Simulation summary

reaction TaNI* + H* → TaN* + HI* on N-terminated ε-TaN(10-11) by RPBE//rev-vdW-DF2 (remark: this method puts whole depositions too far uphill) → reaction energy at infinite separation of the adsorbed species 2.57 eV
an isolated pair of neutral Sn and Ba atoms, lowest electronic state found, spin-unrestricted by scalar-relativistic r2SCAN → expectation value of S² at a separation of 0.35 Å 0.00, expectation value of S² at a separation of 0.4 Å 0.00, expectation value of S² at a separation of 0.45 Å 0.00, expectation value of S² at a separation of 0.5 Å 0.00, expectation value of S² at a separation of 0.6 Å 1.00, expectation value of S² at a separation of 0.7 Å 2.01
a 5-layer stack of WSe2 in AbA CaC AcA CbC BcB stacking, sites lettered from the bottom, anions in capitals by rev-vdW-DF2 (remark: not checked against measurements) → distance between neighboring atomic planes at the interface of layers 1 and 2 from the bottom 3.187 Å, distance between neighboring atomic planes at the interface of layers 2 and 3 from the bottom 3.179 Å, distance between neighboring atomic planes at the interface of layers 3 and 4 from the bottom 3.187 Å, distance between neighboring atomic planes at the interface of layers 4 and 5 from the bottom 3.177 Å
one Cd atom on free-standing monolayer h-BN with a single B vacancy by RPBE on r2SCAN+rVV10 geometries (remark: not checked against measurements; leaving the opening costs more) → penetration barrier through the sheet from the landing site 1.83 eV
clean AlN(10-10), Si atom (in F3Si; bonded to 3 F, and to N of the surface) of reacted SiF4 (split into F3Si (on Al and N) and F (on Al)), adsorbed at a surface density of 1.08 × 10¹⁴ per cm² by r2SCAN ΔSCF on r2SCAN+rVV10 geometries (remark: its lab check passed, but had no case like this; other products may be lower) → Si 2p3/2 core-level binding energy (CLBE, from the surface's pre-adsorption vacuum level, aligned to one measured peak) 109.07 eV
third transition state in the aqueous cleavage of the Si-Si bond of SiH2(OH)-SiF3 (a cluster model of silicon) by OH⁻, 3 further explicit waters, etchant at 1 mol/L, associative path; at this point: 2 Si-O bonds form and H transfer by B3LYP-D4/C-PCM → silicon–silicon separation along the bond to the leaving group 4.164 Å, imaginary frequency (absolute value) 1167 cm⁻¹, internuclear distance of the nascent Si–O bond 1.870 Å, angle of the bond being formed to the leaving-group bond 41 deg
hafnium oxide (space group P42/nmc), Sc substitutional on Hf by r²SCAN → nearest-neighbour Sc–O distance, charge state +1 2.01 Å, off-centre displacement of the Sc atom at charge +1 0.30 Å
gas-phase dissociation SiCl3(OMe)⁺ → SiCl2(OMe) + Cl⁺ by ωB97M-V//ωB97X-D3(BJ) (remark: not checked against measurements) → 0 K dissociation energy 7.28 eV
In_4 on clean α-Al2O3(0001), before reaction with the surface by HSE06+D3(BJ)//r2SCAN+rVV10 (remark: the same calculation in r2SCAN+rVV10 missed its lab check; the flat form isn't level) → energy of the heaped or upright form less the flat-lying form 0.55 eV
methylated a-SiO2 (SiOCH model) with 2.8 Si-CH3 and 1.4 OH per nm², reaction [C2H2O2]H* + RuO4 → [C2H2O2]ORuO2(OH)* at a full inhibitor layer of acetic acid (bound by AcOH + OH* → C2H3O2* + H2O; 0.7 per nm²), surface cell area 1.45 nm², p = 10 Pa by transition-state theory on optB88-vdW//r2SCAN+rVV10 (remark: not checked against measurements; one patch of a glass that a learned potential made; the product can fall back, so it assumes a further step that takes 1 s; the slab may have a lower form; with estimated vibrations) → common logarithm of the net per-site reaction rate in s⁻¹ at 150 °C, competition from other reactions ignored -8.8, common logarithm of the net per-site reaction rate in s⁻¹ at 250 °C, competition from other reactions ignored -7.4, common logarithm of the net per-site reaction rate in s⁻¹ at 350 °C, competition from other reactions ignored -8.0
second transition state in the aqueous cleavage of the Si-N bond of Si(NHSiH3)2(NH2)-NHSiH3 (a cluster model of silicon nitride) by F⁻, 3 further explicit waters, etchant at 1 mol/L, associative path; at this point: H transfer by ωB97M-V/SMD//B3LYP-D4 → Si–N(leaving group) Wiberg bond index 0.47, intrinsic atomic orbital (IAO) charge on the Si center 1.74 e, IAO charge q(N) of the leaving atom -1.02 e
decomposition of adsorbed CH3C(CH)CH to adsorbed CH2C(CH)CH and adsorbed H on the silicon-terminated (10-11) face of hexagonal MoSi2 by harmonic transition-state theory on r2SCAN+rVV10//rev-vdW-DF2 (remark: the same calculation in rev-vdW-DF2 missed its lab check on barriers) → log10 of the forward rate constant in s⁻¹ at 200 °C 1.6, log10 of the forward rate constant in s⁻¹ at 300 °C 3.5, log10 of the forward rate constant in s⁻¹ at 400 °C 4.9, base-10 logarithm of the per-site reverse rate constant in s⁻¹ at 300 °C and unit coverages 4.9
vapor-phase CH4 addition to MoO2F2 producing Mo(CH3O)(OH)F2 by ωB97X-D3(BJ) → Hirshfeld charge at the Mo center of the product 0.91 e, Hirshfeld charge at the C center of the product -0.03 e
amorphous form of InGaZnO4, O atom (neighbours Zn at 1.91 Å (which has 4 O), Zn at 2.06 Å (5 O), In at 2.15 Å (5 O), In at 2.35 Å (6 O); 1.79 Å from the defect) at an O vacancy (charge +2; the missing O was bonded to 1 In, 1 Ga and 1 Zn; nearest metals In at 2.1 Å, Ga at 2.3 Å, Zn at 2.4 Å, In at 3.0 Å and In at 3.4 Å) by LAK with a full core hole on r2SCAN geometries (remark: such values missed their lab check; a learned potential made the glass) → shift in the O K-edge absorption threshold with respect to the same atom without the defect -0.22 eV, O K-edge NEXAFS centroid shift referenced to the same atom without the defect -0.19 eV
gaseous MoCl(OEt), name: chloro(ethoxo)molybdenum by r2SCAN-D4//ωB97X-D3(BJ) (remark: not checked against measurements) → vertical IP 7.66 eV, ionization energy (adiabatic) 7.19 eV, vertical electron affinity (VEA) 0.58 eV, adiabatic electron affinity 1.41 eV, VDE (anion) 1.94 eV
dissociation step MoO(HCl)(NH)Cl2(ad) → MoO(NH)Cl2(ad) + HCl(ad) on β-Mo2N(001) with mixed Mo/N termination by RPBE//rev-vdW-DF2 (remark: this method puts whole depositions too far uphill) → reaction energy at infinite separation of the adsorbed species 0.06 eV
gas-phase ion-pair formation e⁻ + V(O)Me3 → VMe3⁺ (rearranged) + O⁻ + e⁻ by PBE0-D3(BJ)//ωB97X-D3(BJ) (remark: not checked against measurements) → thermochemical threshold at 0 K 11.44 eV
free-standing (101) slab of tetragonal (P42/nmc) Hf0.5Zr0.5O2 with 2 cation layers, indexing cell: 3.6 × 3.6 × 5.2 Å, cation order: alternating Hf/Zr planes, H2O coverage: 4 per 45 Å² cell on each face by r2SCAN+rVV10 (remark: this method missed its lab check) → surface energy per unit area (mean of both faces, relative to the crystal and free H2O at 0 K) -0.33 J m⁻², energy of adsorption on the initially bare film, per H2O (negative when energetically favoured) -1.238 eV
the reaction CH2C(O)O* → CH2* + CO2* on Co(0001) by harmonic transition-state theory on RPBE//rev-vdW-DF2 → log10 of the forward rate constant in s⁻¹ at 200 °C 6.5, log10 of the forward rate constant in s⁻¹ at 300 °C 7.7, log10 of the forward rate constant in s⁻¹ at 400 °C 8.5, base-10 logarithm of the per-site reverse rate constant in s⁻¹ at 300 °C and unit coverages 1.0
4H-silicon carbide (space group P63mc), complex of the O interstitial and the H interstitial, 4H polytype, charge +1, Cs symmetry, local vibrational mode: the highest of 7, mainly a stretch of C-H by PBEsol at r2SCAN's lattice → harmonic wavenumber ν̃ 2881 cm⁻¹
hydroxylated β-Ga2O3(010) (starting terminal/bridging OH = 5.8/5.8 nm⁻²) with Cl substituting for OH at a coverage of 5.8 Cl nm⁻², removal of one surface atom as GaCl3(g), surface unit cell of 1.37 nm² by RPBE//r2SCAN+rVV10 (remark: not checked against measurements; an upper bound) → energy of removal at the most favourable site found, using surface ligands where any are needed 0.90 eV
amorphous In-Ga oxide (In:Ga = 1:5), O atom (bonded to 3 Ga at 1.80 to 1.94 Å), defect-free, quenched sample 1 by LAK on r2SCAN geometries (remark: such values missed their lab check; a learned potential made the glass) → oxygen-17 quadrupolar coupling C_Q 3.81 MHz
Pca2₁ Hf0.5Zr0.5O2, (001) layer biaxially strained by +2%, one Hf16Zr16O64 quasirandom cell, no configurational averaging by LDA (remark: not checked against measurements) → theoretical E_g 4.03 eV
reaction Mo(O)HCl(g) + e⁻ → MoOCl⁺(g) + H⁻(g) + e⁻ by B2GP-PLYP-D3(BJ)//ωB97X-D3(BJ) (remark: not checked against measurements) → thermochemical threshold at 0 K 10.58 eV
InSe (monolayer, freestanding) with O2 in place of one selenium atom by r2SCAN+rVV10 (remark: not checked against measurements) → uncharged-defect formation energy (μ from O2 gas and solid Se) -2.99 eV
the gas-phase ion-pair formation e⁻ + MoCp2F2 → MoCpF2⁺ + Cp⁻ + e⁻ by ωB97M-V//ωB97X-D3(BJ) (remark: not checked against measurements; a ground state's spin is unsure) → thermochemical threshold at 0 K 7.80 eV
gas-phase reaction MoCl4 + NH3 → MoCl3(NH2) + HCl by ωB97M(2)//PBE0-D3(BJ) (remark: not checked against measurements) → reaction enthalpy at 298 K 44.9 kJ/mol
amorphous In-Zn oxide (In:Zn = 1:1), O atom (bonded to 1 In and 3 Zn; 3.38 Å from the defect) at interstitial H (charge -1; as a hydroxyl; nearest metals Zn at 2.5 Å, Zn at 2.5 Å, Zn at 2.6 Å, In at 2.6 Å and In at 2.6 Å) by r²SCAN (remark: such values missed their lab check; a learned potential made the glass; metals trap two of the electrons, and in HSE06 such forms are almost never as stable as charge +1) → oxygen-17 quadrupolar coupling C_Q 1.95 MHz, η_Q 0.44
polar Pca2₁ phase of Hf0.5Zr0.5O2 with 6.25 cat.% Sc and compensating vacancies on 1.56% of O sites, coherent with the (111) plane of the polar phase at +1% biaxial strain, in its own most stable orientation, one SQS supercell (Hf15Zr15Sc2O63) by GGA-PBEsol (remark: not checked against measurements) → shortest edge length of the pseudo-cubic unit cell 5.050 Å, intermediate-length cell edge in the pseudocubic setting 5.090 Å, largest pseudocubic lattice parameter 5.252 Å
Mn solute at the Σ13(510)[001] symmetric tilt grain boundary of fcc Cu, on Cu sites, solute coverage 3.07 atoms/nm² by PBEsol + Landauer transport (remark: the same calculation in r2SCAN missed its lab check on pure metals' clean boundaries; what a magnetic solute adds depends strongly on the functional; may not be converged) → RA_doped − RA_clean 0.058 fΩ m², resistance-area product 0.169 fΩ m², mean electron reflectance 16.1 %, Landauer conductance per unit area 0.9505 ×10¹⁵ S/m²
clean GaSb (110), reaction As (adatom) + Sb (top layer) → As (top layer) + Sb (adatom) (an adatom's exchange into the top layer), surface cell area 1.58 nm² by rev-vdW-DF2//r2SCAN+rVV10 (remark: not checked against measurements) → reaction energy (ΔE_rxn) -0.26 eV
HCOOH* → COOH* + H* on Mo(110) precovered with 10.7 O/nm², 1.12 nm² surface supercell by rev-vdW-DF2 (remark: this method missed its lab check on clean surfaces' barriers; the layer has a lower arrangement that the search missed; the barrier may be far too high, as the path may not begin at the reactant's lowest pose; counts from the reactant's rearranged layer; the top may be too high, as its layer is in a higher form than the reactant's) → TS energy shift, covered minus clean surface, gas-referenced 0.87 eV